r2SCAN+U run on GaFe4ZnO8 (space group R3m) finished: bulk modulus = 188 GPa